DFT results

Formula; Symmetry; Method; Lowest zone-center optical phonon frequency (negative if imaginary) [cm-1]
NiGe; Pmmn; PET-MAD-S 1.6 (machine-learned potential); 109.1
ilmenite (FeTiO3); -; PBEsol; 155.3
PbCa4O5; I4/m; HSE06; -123.2
Ag3CdAu2Pd6; I4mm; r2SCAN; 61.73